formula; symmetry; case; method; remark; result
ordered Ge0.75Si0.25; No. 115; uniaxial [001] strain of +1%; DFT (PBE); -; lowest optical-branch frequency at the BZ center (negative for an imaginary mode) 82.36 cm-1
tetragonal O3PbTi; No. 99; biaxial ε∥ = +1.6%, (001) plane; DFT (PBE); doubtful: it relaxed to a cell whose proportions differ from the given one's by over 8%; lowest optical-branch frequency at the BZ center (negative for an imaginary mode) 96.17 cm-1
PbI2; -; sheet, -1% biaxial strain in its plane; CHGNet 0.3.0 (machine-learned potential); -; lowest optical-branch frequency at the BZ center (negative for an imaginary mode) 23.56 cm-1
ordered K0.5Li0.5AuS; No. 38; -; PBE+D3(BJ); -; lowest optical-branch frequency at the BZ center (negative for an imaginary mode) -143.5 cm-1
gamma′-Co3Ta; -; -; DFT (PBE); -; lowest optical-branch frequency at the BZ center (negative for an imaginary mode) 165.8 cm-1
L12 Fe3Pt; No. 221; biaxial ε∥ = +2%, (001) plane; DFT (PBE); -; lowest optical-branch frequency at the BZ center (negative for an imaginary mode) 124.8 cm-1
ordered WTe0.5Se1.5; -; two-dimensional structure; DFT (PBE); -; lowest optical-branch frequency at the BZ center (negative for an imaginary mode) 86.41 cm-1
ordered Sc0.8Al0.2N; No. 139; -; PET-MAD-S 1.6+D3(BJ) (machine-learned potential); -; lowest optical-branch frequency at the BZ center (negative for an imaginary mode) -67.18 cm-1
Cu3Co; Pmm2; -; DFT (PBEsol); -; lowest optical-branch frequency at the BZ center (negative for an imaginary mode) 107.2 cm-1
AsBaNi2Sb; No. 107; -; MACE-MPA-0 (machine-learned potential); -; lowest optical-branch frequency at the BZ center (negative for an imaginary mode) -50.59 cm-1
Cd2MgS3; No. 44; fixed MgCd2Se3 cell; DFT (PBEsol); -; "lowest optical-branch frequency at the BZ center (negative for an imaginary mode) 56.63 cm-1; direction-averaged optical dielectric constant 5.579; n∞ (orientational average) 2.362"
ordered MgSn0.5Si0.5N2; No. 82; -; DFT (PBEsol); -; lowest optical-branch frequency at the BZ center (negative for an imaginary mode) 225.7 cm-1